DFT results

## 4H-SiC (11-20) surface with the remaining sites H-covered, reaction H2O(g) → OH* + H* (dissociative adsorption; OH goes to the Si atom and H to the C atom) at two bonded surface atoms (bare Si and bare C), surface supercell of 1.07 nm²
transition-state theory on r2SCAN+rVV10 results
remark: this method missed its lab check on barriers
log10 of the rate of crossing the barrier in s⁻¹ (from the gas at 1 Torr, per free site, 1600 °C): 4.8
log10 of the rate constant of crossing the barrier in s⁻¹ (from the adsorbed state, 1350 °C): 12.6
log10 of the rate constant of crossing the barrier in s⁻¹ (from the adsorbed state, 1600 °C): 12.7

## H-covered Si(110), reaction SnH4(g) + H* → SnH3* + H2(g) (exchange with a surface group; the molecule's Sn atom gives one of its own H atoms to the leaving group, and takes the surface's) at a surface Si atom, 1.25 nm² cell
transition-state theory on r2SCAN+rVV10 results
remark: not checked against measurements
log10 of the rate of crossing the barrier in s⁻¹ (from the gas at 1 Torr, per free site, 400 °C): -9.4
log10 of the rate of crossing the barrier in s⁻¹ (from the gas at 1 Torr, per free site, 600 °C): -6.1
log10 of the rate of crossing the barrier in s⁻¹ (from the gas at 1 Torr, per free site, 800 °C): -4.0
log10 of the rate of crossing the barrier in s⁻¹ (from the gas at 1 Torr, per free site, 1000 °C): -2.5

## clean Si(001)-2×1, reaction SnH4(g) → SnH3* + H* (dissociative adsorption) at the two atoms of one dimer (bare Ge and bare Ge), 2.36 nm² cell
transition-state theory on r2SCAN+rVV10 results
remark: this method missed its lab check on barriers
log10 of the rate of crossing the barrier in s⁻¹ (from the gas at 1 Torr, per free site, 800 °C): 4.3
log10 of the rate of crossing the barrier in s⁻¹ (from the gas at 1 Torr, per free site, 1000 °C): 4.1
log10 of the rate constant of crossing the barrier in s⁻¹ (from the adsorbed state, 400 °C): 11.0
log10 of the rate constant of crossing the barrier in s⁻¹ (from the adsorbed state, 600 °C): 11.2
log10 of the rate constant of crossing the barrier in s⁻¹ (from the adsorbed state, 800 °C): 11.4
log10 of the rate constant of crossing the barrier in s⁻¹ (from the adsorbed state, 1000 °C): 11.5

## α-quartz SiO2(0001) with a geminal silanol density of 9.7 nm⁻², etch step (*O)2Si(OH)2 + H2O(g) → (*O)Si(OH)3 + *OH (H2O breaking the Si-O back bond, with a neighbouring group of the surface as the proton's relay), in-plane cell area of 1.44 nm²
transition-state theory on RPBE//r2SCAN+rVV10 results
remark: r2SCAN+rVV10 missed its lab check on barriers; a higher saddle may lie on the way
log10 of the rate of crossing the barrier in s⁻¹ (from the gas at 1 Torr, per free site, 25 °C): -33.5
log10 of the rate of crossing the barrier in s⁻¹ (from the gas at 1 Torr, per free site, 250 °C): -18.6
log10 of the rate of crossing the barrier in s⁻¹ (from the gas at 1 Torr, per free site, 600 °C): -10.6
log10 of the rate constant of crossing the barrier in s⁻¹ (from the adsorbed state, 25 °C): -26.3
log10 of the rate constant of crossing the barrier in s⁻¹ (from the adsorbed state, 250 °C): -10.1